Calculated properties

compound; space group; system; theory; result; measured
Sr2GaO3Br; P4/nmm; (100) surface, atoms: as cut; r²SCAN; "semilocal IP 4.71 eV; depth of the conduction band minimum below the vacuum level in semilocal DFT 1.76 eV"; -
LuRhGe2; Immm, no. 71; -; r2SCAN+rVV10; "crystallographic density D_x 9.75 g/cc; energy relative to competing phases 2 meV per atom; cohesive energy of the solid 5.47 eV per atom; N(E_F) 0.25 per eV per atom"; -
Y2Nb2C3; C2/m; (31-1) surface; r²SCAN; E_surf 1.5 J/m2; -
YNiAl2; Cmcm, no. 63; (170) slab, spin-restricted; GGA-PBEsol; E_surf 1.6 J/m2; -
CaFe2O4-type strontium yttrium oxide; -; -; r²SCAN; "crystallographic density D_x 5.35 g/cc; energy relative to competing phases -11 meV per atom; cohesive energy of the solid 6.68 eV per atom"; density 5.28 g/cm³ (polycrystal, 298 K, 98.8% dense, geometric measurement)
HgZn7In8P8S8; P1, no. 1; -; HSE; theoretical energy band gap 1.6 eV; -
TiMoN2; Pnma, no. 62; (012) slab; r²SCAN; work function 3.4 eV; -
Sr14Sn3As12; R3, no. 146; -; the study of doping limits (r2SCAN, against HSE06's band edges); "n-type dopability limit below the conduction-band minimum (CBM) 0.51 eV; E_F − E_V at the p-type doping limit -0.32 eV"; -
Zr5O2N5; C2/m; interstitial P; r²SCAN; "binding energy (BE) of one additional P atom -3.34 eV; effective volume of one added phosphorus atom 11.0 Å3; Δμ_tot of the cell upon incorporation of a single P atom 0.00 Bohr magnetons"; -
TiW2O8; C2/c, no. 15; -; G0W0 from r2SCAN, before the exciton; theoretical fundamental gap from G0W0 without electron–hole interaction 4.15 eV; -
Zr3Ag4Zn2; Cccm, no. 66; -; r²SCAN; net magnetization 0.0 μB/atom; -
Cs2SbF5; Cmcm, no. 63; -; DD-r2SCANH with spin-orbit coupling; bandgap difference (lowest direct − fundamental, DD-r2SCANH) 0.05 eV; -